At the DFT-LDA level, a Ni-for-Mg substitution in tetragonal magnesium orthogermanate [I4_1/amd] (1 in 8) shows a net spin magnetization integrated over the cell of 2 μ_B and a highest spin moment of any atom of 1.522 μ_B.
According to r2SCAN meta-GGA, tetragonal GeMgV [P4/nmm] has an average DOS within approximately ±0.2 eV of the Fermi level of 0.518 states/eV per atom.